1. adsorbate-free Ru (0001) facet, surface Ru atom (bonded to 9 Ru, and to Ru of the adsorbate; level with the adsorbate-free surface's top heavy atom; one of 3 alike) beside the adsorbed product of the step RuCp2 → Ru(C5H5)* + C5H5*, coverage = 0.99/nm2: r2SCAN on r2SCAN+rVV10 geometries (remark: the product may have lower forms) Bader charge of Ru (ground state) -0.04 e, Bader charge of Ru (with the core hole, counting its charge) -0.35 e